Formula	Space group	Method	Remark	Result
SrLa	P-3m1	DFT-PBEsol	without LO-TO splitting	highest Γ-point phonon frequency 113 1/cm
Mg3ZnSe3Te	Cm	DFT-r2SCAN	-	highest zone-center phonon frequency of the computed cell 313.6 1/cm; energy relative to the composition-weighted average of Zn4Se3Te and Mg4Se3Te in their Cm forms 9.815 meV/atom